DFT results

SnSi3 [P-6m2] by r2SCAN (remark: doubtful: the k-mesh, or the interpolation on it, may be too coarse) -> electronic density of states near the Fermi level (within about 0.4 eV) 0.077 states/eV per atom
(11-20)-oriented PbMgSSe surface [R3m, #160], thickness t = 4.0 Å by PBE -> average distance from each atom to its closest neighbor 2.543 angstrom, film thickness measured between the outermost atomic centers 2.148 angstrom, closest atom–atom distance 2.443 angstrom
GeSb2S2Te2 [R3m, #160] by vdW-DF-cx (remark: doubtful: it includes the strain energy of another functional's geometry) -> formation energy per atom -0.28 eV/atom
CoFeTi2O6 [R3, #146] by MACE-MPA-0 (machine-learned potential) -> alloy formation enthalpy from the R-3 parent compounds TiFeO3 and TiCoO3 5.629 meV/atom
(100)-oriented ZrSi3O8 surface [Cmmm, #65], thickness t = 9.1 Å by HSE06@PBE -> computed VBM–CBM gap 3.92 eV
In2SeS [R3m], sheet, 1 layer by PBE+D3(BJ) (remark: doubtful) -> E_vac − E_VBM 6.09 eV
(010)-oriented PdLi2O2 surface [Immm, #71], thickness t = 5.7 Å by HSE06@PBE -> computed VBM–CBM gap 3.03 eV
SiGe5N8 [Pm, #6], neutral V_N center (site 1 of 8), periodic cell with 28 atoms by PBE+D3(BJ) (remark: doubtful: the moment doesn't fit the electron count, so bands are partly filled on this k-mesh) -> net spin magnetization integrated over the cell 0.867 Bohr magnetons, maximum site-projected spin moment 0.202 Bohr magnetons
B2 ZnLa, In_Zn center, 1/16 substitution by LDA -> electronic density of states near the Fermi level (within about 0.4 eV) 0.985 states/eV per atom
ZrTiO4 [P2/c] by PBE -> formation energy per atom -3.28 eV/atom [expt.: ZrTiO4 (Pbcn): formation enthalpy = -2024.1 kJ/mol (298 K)]
VAlSe2Te2 [Pm, #6], two-dimensional structure, number of layers: 2 by LDA (remark: doubtful) -> spin polarisation of the electronic states near the Fermi level 32.36 %
NbTaO4 [Pmmm, #47] by r2SCAN -> formation energy per atom -2.82 eV/atom
Sn2MgBr6 [P-31m, #162] by PET-OMAD-S (machine-learned potential) -> lowest ω_opt(Γ) (< 0 if imaginary) 23.34 1/cm
Nb5TaSb6 [Cm, #8], Si_Sb center (site 1 of 6), 8.33% Si doping by PBE -> computed occupied-unoccupied gap 0.000 eV
Hf3ZrN4 [P4/mmm], neutral Zr vacancy, 32-atom cell, from the pure elements by PBE -> formation energy 2.23 eV
(110)-oriented V2CN surface [P4/mmm, #123], thickness t = 6.2 Å by PET-OMAD-S (machine-learned potential) -> surface energy per unit area 1.03 J/m2
PbSe [Cmcm] by PBE0@PBE -> computed VBM–CBM gap 1.72 eV [expt.: PbSe (phase not stated): band gap = 0.27 eV (300 K, direct, at L point)]
ZnMgGeO4 [Imma, #74], neutral H_i center, periodic cell with 28 atoms by PBEsol -> computed widest DOS gap near the Fermi level EF 1.537 eV, computed occupied-unoccupied gap 0.000 eV
(100)-oriented CrLi2F6 surface [P4_2/mnm, #136], thickness t = 6.9 Å by PBEsol -> maximum site-projected spin moment 1.621 Bohr magnetons
HfGeTe4 [Cmc21], (110) surface, 3.8 Å film by PET-MAD-S 1.6 (machine-learned potential) -> surface energy per unit area 0.36 J/m2
(110)-oriented WHf surface [Pm-3m, #221], thickness t = 9.3 Å by LDA -> electron work function 4.65 eV
NaInW2O8 (sodium indium tungstate) [P2, #3], neutral V_O center (site 4 of 4), periodic cell with 24 atoms by HSE06+D3(BJ)-ATM -> computed widest DOS gap near the Fermi level EF 3.001 eV, computed occupied-unoccupied gap 3.001 eV
Ti2CuAl [Pmmm], neutral Cu-on-Al antisite, 32-atom cell by PBEsol -> electronic density of states near the Fermi level (within about 0.4 eV) 0.980 states/eV per atom
V (vanadium) [Im-3m, #229], (110) surface, thickness t = 6.3 Å by r2SCAN -> electronic density of states near the Fermi level (within about 0.2 eV) 1.507 states/eV per atom